Computed values

1. CdSO₄·H₂O (space group P2₁/c), F at the O position, site 4e, (x, y, z) = (0.28, 0.1, 0.23), μ limit with the lowest defect E_form: r2SCAN with HSE06 band edges defect formation energy ΔHD,q (q = +1, EF = EV) -2.08 eV, defect formation energy ΔHD,q (q = -1, EF = EV) 5.70 eV
2. BaZn(BO₃)F (space group P-6), Cl at the O position: r2SCAN with HSE06 band edges emission FWHM at 300 K for hole capture in charge state 0 1.08 eV